{"compound": "magnesium oxide", "system": "Sc_Mg-v_Mg, charge +1, spin 1, about C2v symmetry, nucleus: Mg with 6 O at 2.00 to 2.23 Å, 2.23 Å from the atom with the most spin, mean of 2 alike", "method": "hybrid DFT (HSE06)", "remark": "HSE06, which gave the structure, may spread the hole too far; the isotropic part lacks core polarization", "²⁵Mg HFC principal component Aii (smallest in magnitude) [MHz]": 2.01, "²⁵Mg HFC principal component Aii (middle in magnitude) [MHz]": 3.22, "²⁵Mg HFC principal component Aii (largest in magnitude) [MHz]": 3.22}
{"compound": "aluminum nitride", "system": "Be_Al-Mg_Al, charge -1, spin 1/2, about Cs symmetry, nucleus: Mg with 4 N at 1.98 to 2.20 Å, part of the defect, 2.2 Å from the atom with the most spin", "method": "hybrid DFT (HSE06)", "remark": "the isotropic part lacks core polarization", "²⁵Mg HFC principal component Aii (smallest in magnitude) [MHz]": -0.55, "²⁵Mg HFC principal component Aii (middle in magnitude) [MHz]": 6.07, "²⁵Mg HFC principal component Aii (largest in magnitude) [MHz]": 6.08}
{"compound": "α-quartz SiO2", "space_group": "P3221", "system": "Mg on Si's site next to interstitial K, charge 0, spin 1/2, about C1 symmetry, nucleus: Mg with 4 O at 1.82 to 2.03 Å, part of the defect, 1.88 Å from the atom with the most spin", "method": "hybrid DFT (HSE06)", "remark": "HSE06, which gave the structure, may spread the hole too far; the isotropic part lacks core polarization", "²⁵Mg HFC principal component Aii (smallest in magnitude) [MHz]": 3.45, "²⁵Mg HFC principal component Aii (middle in magnitude) [MHz]": 4.05, "²⁵Mg HFC principal component Aii (largest in magnitude) [MHz]": 4.26}